Computed values

Task: estimate the dielectric-dependent PBE0 result for a-TiO1.71N0.19/InAs (remark: a learned potential made the glass; this method failed its lab check).
Answer: calculated Eg,ins 3.911 eV

Q: What does r2SCAN+rVV10 with HSE06 band edges give for the polar orthorhombic hafnia-type ZrO2(210)/Re(0001) interface?
A: The n-type SBH is 2.04 eV.

Q: What does r2SCAN with hybrid band edges give for a-Ti0.7Zn0.3O1.24N0.31/GaN (remark: a learned potential made the glass; this method failed a lab check: barrier for electrons)?
A: The CBO (Ti0.7Zn0.3O1.24N0.31 relative to GaN) is 0.516 eV.

Q: What does r2SCAN+rVV10 with HSE06 band edges give for an InSe(0001) [P63/mmc]/AlInAs2(100) [zincblende (110)] heterostructure?
A: The valence band offset ΔEv (positive if lower in AlInAs2) is -0.41 eV and the conduction band offset ΔEc (positive if lower in AlInAs2) is -0.68 eV.

Task: estimate the HSE06 with spin–orbit coupling result for the In0.8125Al0.1875As0.625P0.375/InAs heterojunction grown on AlAs0.1875Sb0.8125(001).
Answer: conduction band offset ΔEc (positive if lower in In0.8125Al0.1875As0.625P0.375) -0.409 eV, valence band offset ΔEv (positive if lower in InAs) -0.136 eV, calculated band gap of In0.8125Al0.1875As0.625P0.375 0.852 eV and calculated band gap of InAs 0.307 eV

Task: estimate the HSE06 result for N-doped TiSi(010)/Si(110) interface (N on Si site) (1.59 x 10^14 cm^-2) (remark: another sort of site lies lower; a nearly equal site gives another shift; an idealized interface; the same calculation in r2SCAN failed its lab check).
Answer: n-SBH shift relative to the undoped interface 0.43 eV

Q: What does r2SCAN+rVV10 give for LaOF(001) on top of HgCdTe2(001) [zincblende (100)]?
A: The separation work is 0.36 J/m², the shortest interfacial contact distance is 2.54 Å and the interfacial dipole is 0.60 eV.

Task: estimate the r2SCAN+rVV10 with HSE06 band edges result for the ML MoS2/AuAl2(111) interface (remark: this method failed a lab check: a barrier's change between two contacts, against spectra).
Answer: n-type SBH 0.493 eV and p-type SBH 1.585 eV

Task: estimate the r2SCAN+rVV10 result for the Si-terminated Ti3SiC2(0001)/Cu(111) interface.
Answer: ideal work of separation (W_sep) 3.37 J/m², interfacial work of adhesion (bounded above by 2γ of the metal) 3.37 J/m², Young's contact angle 35 degrees and interlayer distance at the interface 1.93 Å

Q: What does r2SCAN+rVV10 with HSE06 band edges give for MgPSe3 on WSe2 (remark: this method failed a lab check: barrier for holes)?
A: The valence band offset ΔEv (positive if lower in MgPSe3) is 1.372 eV.

Q: What does HSE06 with spin–orbit coupling give for the GaAs/InxGa1−xP (x = 0.5625) heterojunction grown on AlAs0.875Sb0.125(001)?
A: The conduction band offset ΔEc (positive if lower in GaAs) is 0.151 eV, the valence band offset ΔEv (positive if lower in In0.5625Ga0.4375P) is 0.470 eV, the calculated band gap of GaAs is 1.112 eV and the calculated band gap of In0.5625Ga0.4375P is 1.733 eV.

Task: estimate the r2SCAN+rVV10 with HSE06 band edges result for cubic TaN(100)/Ag2BaSnS4(001) (remark: this method failed a lab check: a barrier's change between two metals on one substrate).
Answer: n-type SBH 0.33 eV and p-type SBH 0.99 eV